Simulation summary

Calculations on BaAgTeF [P4/nmm] with a search for surface states (r²SCAN+rVV10) yield a calculated total in-gap energy width of surface states of 0.33 eV, a calculated extent of occupied surface states into the band gap of 0.33 eV and a calculated band gap narrowing due to unoccupied surface states of 0.00 eV.
With a search for surface states (r²SCAN), we obtain for pseudowollastonite-type BaGeO3 [C2/c] (remark: may differ on a face or cut of like energy) a calculated total in-gap energy width of surface states of 0.81 eV, a calculated extent of occupied surface states into the band gap of 0.81 eV and a calculated band gap narrowing due to unoccupied surface states of 0.00 eV.
Calculations on defect chalcopyrite ZnAl2Te4 with a search for surface states (r²SCAN+rVV10) (remark: may differ on a face or cut of like energy) yield a calculated total in-gap energy width of surface states of 0.60 eV, a calculated extent of occupied surface states into the band gap of 0.60 eV and a calculated band gap narrowing due to unoccupied surface states of 0.00 eV.
With a search for surface states (r²SCAN), we obtain for SrMg2As2 [P-3m1] a calculated total in-gap energy width of surface states of 0.00 eV, a calculated extent of occupied surface states into the band gap of 0.00 eV and a calculated band gap narrowing due to unoccupied surface states of 0.00 eV.
With a search for surface states (r²SCAN), we obtain for beta-Sr2SiO4 [P2_1/c] (face: (1 0 0)) a calculated total in-gap energy width of surface states of 1.35 eV, a calculated extent of occupied surface states into the band gap of 0.19 eV and a calculated band gap narrowing due to unoccupied surface states of 1.16 eV.
Calculations on Mg2ZnO3 [P-3m1] with a search for surface states (r²SCAN) yield a calculated total in-gap energy width of surface states of 0.54 eV, a calculated extent of occupied surface states into the band gap of 0.08 eV and a calculated band gap narrowing due to unoccupied surface states of 0.47 eV.
With a search for surface states (r²SCAN), we obtain for In2Si2O7 [P2_1/c] a calculated total in-gap energy width of surface states of 0.61 eV, a calculated extent of occupied surface states into the band gap of 0.28 eV and a calculated band gap narrowing due to unoccupied surface states of 0.33 eV.
With a search for surface states (r²SCAN), we obtain for Mg6CdO7 [R-3m] a calculated total in-gap energy width of surface states of 0.41 eV, a calculated extent of occupied surface states into the band gap of 0.04 eV and a calculated band gap narrowing due to unoccupied surface states of 0.37 eV.
With a search for surface states (r²SCAN), we obtain for Be4Se3S [Pmn21] (remark: may differ on a face or cut of like energy) a calculated total in-gap energy width of surface states of 0.25 eV, a calculated extent of occupied surface states into the band gap of 0.00 eV and a calculated band gap narrowing due to unoccupied surface states of 0.25 eV.
Calculations on BaGa4O7 [P6_3/m] with a search for surface states (r²SCAN) (remark: may differ on a face or cut of like energy) yield a calculated total in-gap energy width of surface states of 0.37 eV, a calculated extent of occupied surface states into the band gap of 0.31 eV and a calculated band gap narrowing due to unoccupied surface states of 0.05 eV.
Calculations on GaAlAs2 [Pmc21] (face: (0 1 0)) with a search for surface states (r²SCAN) yield a calculated total in-gap energy width of surface states of 0.08 eV, a calculated extent of occupied surface states into the band gap of 0.00 eV and a calculated band gap narrowing due to unoccupied surface states of 0.08 eV.
With a search for surface states (r²SCAN), we obtain for InGaAl2Te6 [P1] (face: (1 0 0)) (remark: a learned potential puts a cut that couldn't be used 0.05 J/m² lower) a calculated total in-gap energy width of surface states of 0.29 eV, a calculated extent of occupied surface states into the band gap of 0.00 eV and a calculated band gap narrowing due to unoccupied surface states of 0.29 eV.
With a search for surface states (r²SCAN), we obtain for ZnGa2SiN4 [Pmn21] (remark: may differ on a face or cut of like energy) a calculated total in-gap energy width of surface states of 0.52 eV, a calculated extent of occupied surface states into the band gap of 0.34 eV and a calculated band gap narrowing due to unoccupied surface states of 0.18 eV.
With a search for surface states (r²SCAN), we obtain for MgBeTe2 [I-42d] (remark: may differ on a face or cut of like energy) a calculated total in-gap energy width of surface states of 0.00 eV, a calculated extent of occupied surface states into the band gap of 0.00 eV and a calculated band gap narrowing due to unoccupied surface states of 0.00 eV.
With a search for surface states (r²SCAN+rVV10), we obtain for Sr3PbSe4 [Pm-3m] a calculated total in-gap energy width of surface states of 0.42 eV, a calculated extent of occupied surface states into the band gap of 0.42 eV and a calculated band gap narrowing due to unoccupied surface states of 0.00 eV.
Calculations on Be2GaPN4 [Pc] with a search for surface states (r²SCAN) yield a calculated total in-gap energy width of surface states of 2.59 eV, a calculated extent of occupied surface states into the band gap of 0.33 eV and a calculated band gap narrowing due to unoccupied surface states of 2.26 eV.